* Pt(111) with 3.7×10¹⁴ O/cm² on its terrace, etch step *PtO + *O → PtO2(g) (the Pt is an adatom, and takes O from the terrace), 1.07 nm² supercell: RPBE//r2SCAN+rVV10 (remark: not checked against measurements; a structure isn't fully relaxed; its electronic state is in doubt) desorption energy of the gaseous product from its lowest adsorbed form found 1.14 eV
* Al(111) with 3.6 I per nm² on its terrace, etch step *AlI2 + *I → AlI3(g) (the Al is an adatom, and takes I from the terrace), 1.10 nm² cell: r2SCAN+rVV10 (remark: not checked against measurements) reaction energy of the product desorption step 1.82 eV
* AlN(000-1) with adsorbed H, reaction Mg(C5H5)2(g) + H* → MgC5H5* + C5H6(g) (exchange with a surface group; the molecule's C atom bonds to the surface group's H atom, and the rest of the molecule stays on the surface) at a surface N atom, 3/4 ML H, 1.00 nm² supercell: rev-vdW-DF2//r2SCAN+rVV10 (remark: not checked against measurements; includes a rearrangement after desorption) E_des (product) -0.44 eV
* otherwise clean Si(001)-(2×1) with one subsurface Ge atom directly below the reaction site, reaction H* + H* → H2(g) (recombinative desorption) at neighbouring atoms of two dimers in one row (Si-H and Si-H), 2.36 nm² supercell: RPBE//r2SCAN+rVV10 (remark: not checked against measurements; a bare dimer is flat rather than buckled in some state; includes a rearrangement after desorption) E_des (product) -0.56 eV
* otherwise H-saturated Ge(001)(2×1), reaction GeH3* + H* → GeH2* + H2(g) (elimination from an adsorbed fragment; the group's H leaves with the other site's H) at neighbouring atoms of two dimers in one row (Ge-GeH3 and Ge-H), 2.56 nm² supercell: rev-vdW-DF2//r2SCAN+rVV10 (remark: not checked against measurements; includes a rearrangement after desorption) E_des (product) -1.10 eV
* α-cristobalite SiO2(101) surface with 2.4 trimethylsiloxy groups/nm² and 2.4 OH/nm², etch step (*O)Si(CH3)3 + FNO(g) → (*O)SiF(CH3)2 + CH3(NO)(g) (FNO replacing CH3), 1.63 nm² supercell: ωB97M-V//r2SCAN+rVV10 with a CCSD(T) cluster correction (remark: not checked against measurements; a better way to the gas may need less; a structure isn't fully relaxed) reaction energy of the product desorption step 0.38 eV
* hydroxylated α-Al2O3(0001) surface (15.3 bridging OH nm⁻²), reaction O-H* + Ru(EtCp)2 → O-Ru(EtCp)* + EtCpH (first ligand exchange), 1.37 nm² supercell: HSE06-D3(BJ)//r2SCAN+rVV10 (remark: not checked against measurements; includes a rearrangement after desorption) E_des (product) -0.82 eV
* Mo(110) with 3.6×10¹⁴ Cl/cm² on its terrace, etch step *MoOCl2 + *Cl → MoOCl3(g) (the Mo is an adatom, and takes Cl from the terrace), 1.12 nm² supercell: r2SCAN+rVV10 (remark: not checked against measurements; a structure isn't fully relaxed; the open-shell product is less sure) desorption energy of the gaseous product from its lowest adsorbed form found 5.59 eV